Simulation summary

Task: estimate the r²SCAN result for orthorhombic As3Sc4Se in Cmmm.
Answer: reflectance (λ = 450 nm) 39 %, reflectance (λ = 550 nm) 36 %, reflectance (λ = 633 nm) 35 % and reflectance (λ = 650 nm) 35 %